Simulation summary

formula  case  method  specific Sharvin conductance, (001) plane [×10¹⁵ S/m²]  specific Sharvin conductance, (100) plane [×10¹⁵ S/m²]  specific Sharvin conductance, (010) plane [×10¹⁵ S/m²]  specific Sharvin conductance, (110) plane [×10¹⁵ S/m²]  specific Sharvin conductance, (101) plane [×10¹⁵ S/m²]  specific Sharvin conductance, (011) plane [×10¹⁵ S/m²]
FeB-type YNi  r2SCAN-relaxed structure, b < c < a  r2SCAN + spin-orbit coupling  0.352  0.495  0.554  0.570  0.424  0.489